First-principles data

## SiClI3* → SiClI2* + I* on Co/Si-terminated CoSi(100)
harmonic transition-state theory on rev-vdW-DF2 results
remark: this method missed its lab check on barriers
lg(k_rev/s⁻¹) at 300 °C, site-normalised, unit coverages: 6.6
log10 of the reactive sticking coefficient at 300 °C: 0.0

## OH⁻-mediated Si–N bond breaking in the Si(OH)3-NH2 cluster model of silicon nitride in water, no further explicit waters, etchant at 1 mol/L, associative path
LC-ωPBE-D3(BJ)/SMD//B3LYP-D4 results
remark: this method missed its lab check; with so few waters the separated reactants lie too high, so the etchant seems too reactive
reactant-complex free energy at 25 °C, referenced to the free reactants: -42.0 kJ/mol
free energy of the Si–O bond-forming transition state TS1 relative to the isolated reactants at 25 °C: 46.0 kJ/mol
relative Gibbs energy of the intermediate adduct (25 °C, separated reactants taken as zero): -13.9 kJ/mol
free energy of the product complex with respect to the isolated reactants at 25 °C: -77.5 kJ/mol